Calculated properties

trigonal Hg2ZnSTe2 (space group P3m1), Li at the Hg position (next to 4 Te), substitution level 1/8 / DFT-HSE06 (remark: doubtful: the k-mesh, or the interpolation on it, may be too coarse) / total spin moment per cell 0.000 μB / highest spin magnetic moment among all atomic sites 0.000 μB
monoclinic BaZrSiO5 (space group C2/c), K at the Ba position, substitution level 1/4 / r2SCAN+D3(BJ)-ATM / total spin moment per cell 1 μB / highest spin magnetic moment among all atomic sites 0.158 μB